Q: What does MACE-MPA-0+D3(BJ) (machine-learned potential) give for CaHgPH in R-3m?
A: The lowest zone-center optical phonon frequency (negative if imaginary) is 52.94 cm⁻¹.

Task: estimate the HSE result for the Sr-Cu-In compound SrCuIn3 in I4mm.
Answer: lowest zone-center optical phonon frequency (negative if imaginary) 64.44 cm⁻¹